Computed values

* reaction Rh(acac)(cod)* → Rh(cod)* + acac* on Rh(111) precovered with 5.7 NH per nm², 1.57 nm² cell, acac: acetylacetonate, cod: 1,5-cyclooctadiene: optB88-vdW//rev-vdW-DF2 (remark: the same calculation in rev-vdW-DF2 missed its lab check on clean surfaces' barriers) forward activation barrier from the adsorbed reactant 1.29 eV, apparent activation energy relative to the gas-phase reactant -0.31 eV